Simulation summary

Task: estimate the r2SCAN+rVV10 result for the band of the rock of CH3 bonded to Al (mixed with the Al-C stretch of CH3 bonded to Al; 2 modes per cell) at the reacting site after the step AlMe3 → AlMe2* + Me* on clean Rh(111) (supercell cross-section 1.0 nm²) (remark: such values missed their lab check in r2SCAN+rVV10; the product may have lower forms).
Answer: intensity-weighted ⟨ν̃_harm⟩ 651 1/cm and harmonic vibrational frequency upon H-to-D isotopic substitution 511 1/cm

Task: estimate the transition-state theory with Eckart tunneling on r2SCAN-D4//ωB97X-D3(BJ) result for the gas-phase ligand exchange GeH2(CH2CH3)2 + Zn(C2H5)2 → GeH(CH2CH3)3 + ZnH(C2H5) (remark: not checked against measurements).
Answer: decadic logarithm of the reaction rate constant in cm³ per molecule per second at 100 °C in the high-pressure limit -32.8, decadic logarithm of the reaction rate constant in cm³ per molecule per second at 200 °C in the high-pressure limit -29.3, decadic logarithm of the reaction rate constant in cm³ per molecule per second at 300 °C in the high-pressure limit -27.0 and decadic logarithm of the reaction rate constant in cm³ per molecule per second at 400 °C in the high-pressure limit -25.4